First-principles data

When the reaction AsH3(g) → AsH2* + H* (dissociative adsorption) at two neighbouring atoms of a step's edge (bare Si and bare Si) on Si(001)-(2×1):H surface with SB steps of the nonrebonded type, bare only at the reaction site (4.73 nm² cell) is calculated with r2SCAN+rVV10, the zero-point correction to the activation barrier (from the adsorbed state) is -0.04 eV, the zero-point correction to the transition-state energy (relative to the separated reactants) is 0.04 eV, the zero-point correction to the adsorption energy before reaction is 0.08 eV and the zero-point correction to the reaction energy (from the separated reactants to the product) is 0.07 eV.